Task: estimate the r2SCAN ΔSCF on r2SCAN+rVV10 geometries result for a Cr atom (bonded to 6 C) of intact adsorbed Cr(CO)6 on hydroxylated monoclinic HfO$_{2}$(-111) surface (2.3 terminal OH/nm², 2.3 bridging OH/nm²) (coverage = 0.76/nm2) (remark: its lab check passed, but had no case like this; its calibration, in a metal, may not carry over; a bond of the surface opens; less sure for a transition metal in a compound).
Answer: core-level Cr 2p3/2 binding energy (from the vacuum level of the adsorbate-free surface, calibrated to one measured line) 579.93 eV